Computed values

At the r2SCAN+rVV10 level, the reaction C2H3O2* + H2O → AcOH + OH* at a full inhibitor layer of acetic acid (bound by AcOH + OH* → C2H3O2* + H2O; 4.5 per nm²) on hydroxylated m-ZrO2(-111), bridging OH coverage 4.5 nm⁻² (1.33 nm² cell) (remark: the saddle may be that of another motion) shows a ΔE_ZPE of the transition state with respect to the isolated reactants of 0.10 eV.